| Crystal | Theory | Remark | Result |
|---|---|---|---|
| amorphous Ta$_2$O$_5$-La$_2$O$_3$-SiO$_2$ (17.8 mol% La$_2$O$_3$ and 13.1 mol% SiO$_2$, balance Ta$_2$O$_5$) | r2SCAN | a learned potential made the glass | static dielectric constant 19.3 |
| amorphous La$_2$O$_3$/Sc$_2$O$_3$-doped ZrO$_2$ (10.5 mol% La$_2$O$_3$ and 5.8 mol% Sc$_2$O$_3$) | r²SCAN+rVV10 | a learned potential made the glass | density 5.570 g/cm³; Young's modulus 125 GPa; mean coordination of the cations 6.55; mean bond length 2.207 Å; formation energy -3.71 eV/atom |
| amorphous Ge$_{16}$Si$_{44}$Te$_{40}$ | r²SCAN with HSE06's shift | a learned potential made the glass | refractive index at 1550 nm 3.925 |
| amorphous B70Si30 oxynitride with 25% N | r2SCAN | a learned potential made the glass | static dielectric constant 4.19 |
| amorphous SnO$_2$-Ga$_2$O$_3$-GeO$_2$ (22 mol% Ga$_2$O$_3$ and 11 mol% GeO$_2$, balance SnO$_2$) | r²SCAN with HSE06's shift | a learned potential made the glass | refractive index at 633 nm 2.007 |
| amorphous B$_{0.43}$N$_{0.3}$H$_{0.27}$ (2.879 g/cm3) | r²SCAN with HSE06's shift | a learned potential made the glass; this method failed a lab check: refractive index | refractive index at 633 nm 2.409 |
| amorphous Ga$_{20}$Se$_{16}$Si$_{34}$Te$_{30}$ | r²SCAN+rVV10 | a learned potential made the glass | density 4.339 g/cm³; Young's modulus 38.5 GPa; mean coordination 3.26; mean bond length 2.488 Å; formation energy -0.151 eV/atom |
| amorphous Ge$_{36}$S$_{64}$ | r²SCAN+rVV10 | a learned potential made the glass | density 2.876 g/cm³; Young's modulus 20.0 GPa; mean coordination 2.69; mean bond length 2.244 Å; formation energy -0.277 eV/atom |
| amorphous ZrO$_2$-Ta$_2$O$_5$-HfO$_2$-SrO (16.2 mol% HfO$_2$, 15.6 mol% Ta$_2$O$_5$ and 6.9 mol% SrO, balance ZrO$_2$) | r2SCAN | a learned potential made the glass | static dielectric constant 21.3 |
| amorphous Al57Y33Zr10 oxide | r²SCAN with HSE06's shift | a learned potential made the glass | computed Tauc gap 5.80 eV; refractive index at 633 nm 1.838 |
| amorphous Ge$_{12}$S$_{59}$Se$_{29}$ | r2SCAN | a learned potential made the glass | static dielectric constant 5.71 |
| amorphous Ta$_2$O$_5$-doped SiO$_2$ (22 mol% Ta$_2$O$_5$) | r2SCAN | a learned potential made the glass | formation energy -2.923 eV/atom |
| amorphous Al60Sr16Ti16Hf8 oxide | r2SCAN | a learned potential made the glass | static dielectric constant 11.2 |
| amorphous Ge$_{20}$Se$_6$Te$_{74}$ | r2SCAN | a learned potential made the glass | static dielectric constant 25.6 |
| amorphous Ta$_2$O$_5$-TiO$_2$ (35.1 mol% Ta$_2$O$_5$, balance TiO$_2$) | r2SCAN | a learned potential made the glass | static dielectric constant 22.6 |
| amorphous Sb$_{56}$Se$_{44}$ | r²SCAN with HSE06's shift | a learned potential made the glass; this method failed a lab check: Tauc gap, between like materials | computed Tauc gap 0.783 eV |
| amorphous Hf$_{0.78}$Si$_{0.22}$O$_2$ | r2SCAN | a learned potential made the glass | static dielectric constant 14.6 |
| amorphous In67Sn18Al15 oxide | r²SCAN with HSE06's shift | a learned potential made the glass | refractive index at 633 nm 2.048 |
| amorphous Sb31As18S41Se10 | r²SCAN with HSE06's shift | a learned potential made the glass | refractive index at 1550 nm 3.018 |
| amorphous Ge$_{33}$Sb$_{33}$Se$_{34}$ | r²SCAN with HSE06's shift | a learned potential made the glass; this method failed a lab check: Tauc gap, between like materials | computed Tauc gap 0.574 eV |
| amorphous ZnO-Ga$_2$O$_3$-WO$_3$ (14.9 mol% Ga$_2$O$_3$ and 14.9 mol% WO$_3$, balance ZnO) | r2SCAN | a learned potential made the glass | static dielectric constant 13.4 |
| amorphous In49Sn35Si16 oxide | r²SCAN+rVV10 | a learned potential made the glass | density 5.991 g/cm³; Young's modulus 105 GPa; mean coordination of the cations 5.46; mean bond length 2.060 Å; formation energy -1.96 eV/atom |
| amorphous Fe56Co16Ni16B12 | r2SCAN | a learned potential made the glass | density 7.848 g/cm³; mean coordination 12.3; mean bond length 2.490 Å; formation energy 0.0447 eV/atom |
| amorphous Al$_2$O$_3$/P$_2$O$_5$-doped SiO$_2$ (12.1 mol% Al$_2$O$_3$ and 3.5 mol% P$_2$O$_5$) | r2SCAN | a learned potential made the glass | static dielectric constant 4.35 |
| amorphous Ga$_2$O$_3$/HfO$_2$-doped SnO$_2$ (14.3 mol% Ga$_2$O$_3$ and 9.1 mol% HfO$_2$) | r2SCAN | a learned potential made the glass | static dielectric constant 14.5 |
| amorphous ZrO$_2$-TiO$_2$-Al$_2$O$_3$-HfO$_2$ (32.2 mol% TiO$_2$, 17.2 mol% HfO$_2$ and 14.9 mol% Al$_2$O$_3$, balance ZrO$_2$) | r²SCAN+rVV10 | a learned potential made the glass | density 5.195 g/cm³; Young's modulus 140 GPa; mean coordination of the cations 5.76; mean bond length 2.006 Å; formation energy -3.46 eV/atom |
| amorphous Al$_2$O$_3$-doped ZrO$_2$ (24.2 mol% Al$_2$O$_3$) | r²SCAN with HSE06's shift | a learned potential made the glass | computed Tauc gap 5.27 eV; refractive index at 633 nm 2.027 |
| amorphous Ge$_{28}$S$_{72}$ | r²SCAN with HSE06's shift | a learned potential made the glass; this method failed a lab check: Tauc gap, between like materials | computed Tauc gap 2.28 eV |
| amorphous GeO$_2$-HfO$_2$-TiO$_2$-Bi$_2$O$_3$ (25.8 mol% HfO$_2$, 9.3 mol% TiO$_2$ and 3.1 mol% Bi$_2$O$_3$, balance GeO$_2$) | r2SCAN | a learned potential made the glass | static dielectric constant 11.2 |
| amorphous Sb36Ge10Te54 | r²SCAN with HSE06's shift | a learned potential made the glass | refractive index at 1550 nm 5.001 |
| amorphous Si$_{0.61}$Ta$_{0.39}$O$_x$N$_y$ (N/(N+O) = 0.34) | a learned potential | - | density 4.682 g/cm³; number density 69.63 atoms/nm³; mean coordination of the cations 4.408 |
| amorphous As$_{34}$Sb$_8$Te$_{58}$ | r²SCAN with HSE06's shift | a learned potential made the glass; this method failed a lab check: Tauc gap, between like materials | computed Tauc gap 0.568 eV |